- HfO2 on (001) germanium, Ge atom (bonded to 1 O at 1.86 Å, 1 Cl at 2.11 Å and 2 Ge at 2.45 to 2.49 Å; bonded to the added Cl; 0.8 Å into the Ge from the interface) at a Ge dangling bond (backed by two Ge and one O) with added Cl (charge 0; 0.1 Å into the amorphous HfO2 from the interface) in a stack: PBEsol ΔSCF on HSE06 geometries (remark: atoms' shifts narrowly missed their lab check; one small model of the interface) Ge 2p CLS vs. the average BE inside defect-free Ge 0.94 eV, initial-state contribution to the Ge 2p core-level shift relative to the mean line position inside the defect-free Ge 0.57 eV, contribution of final-state effects to ΔE_B(Ge 2p), measured from the mean E_B inside the Ge without the defect 0.37 eV